| Crystal | System | Functional | Remark | Shortest bond from adsorbate B to surface Mo [Å] | Shortest bond from adsorbate H to surface Mo [Å] | Longest B-H bond length within the adsorbate [Å] |
|---|---|---|---|---|---|---|
| BH3 adsorbed on Mo(321) precovered with 3.0 (CH3)3CN per nm² | 1.67 nm² cell | rev-vdW-DF2 | the layer rearranges into a lower form than its reference; the search may have missed a lower arrangement of the layer | 2.35 | 1.89 | 1.43 |